Simulation summary

- bare TiN(100) slab, inhibitor layer of butylphosphonic acid (bound by BuPO3H2 → PC4H10O3* + ½ H2), 1.78 nm² cell: optB88-vdW//r2SCAN+rVV10 (remark: r2SCAN+rVV10 missed its lab check on layers' densities and losses; its electronic state is in doubt) saturation coverage, until sites run out or further molecules gain over 2.0 eV less than the first 5.6 molecules per nm²
- WC in P-6m2, randomly placed H atoms on C sites, 2.9 per 100 lattice sites, or 6% of the C sites: GGA-PBEsol crystallographic density D_x 15.8 g cm⁻³, volume change relative to the perfect crystal with the same number of lattice sites (uncertainty at least 0.5 percentage points) -0.2 %
- 4H-carborundum in P63mc, B-N pair (B_C–N_C), 4H polytype, charge +1, spin 1/2, on the hexagonal site of C and the quasi-cubic site of C, about C1 symmetry, nucleus: B with 4 Si at 1.92 to 2.00 Å, part of the defect and with the most spin: r2SCAN on HSE06 geometries C_Q(¹¹B) 1.70 MHz, spin density integrated over the atom's Voronoi cell 0.290 electrons
- one added water molecule (whole or as two hydroxyls) in amorphous In2O3, charge 0, as two hydroxyls, with O bonded to In at 2.14 Å, In at 2.20 Å, and O bonded to In at 2.15 Å, In at 2.22 Å, In at 2.23 Å: r²SCAN (remark: a learned potential made the glass) wavenumber of the highest harmonic normal mode of the defect in a frozen host 3206 cm^-1, average partial charge of that oxygen from Bader analysis -1.29 e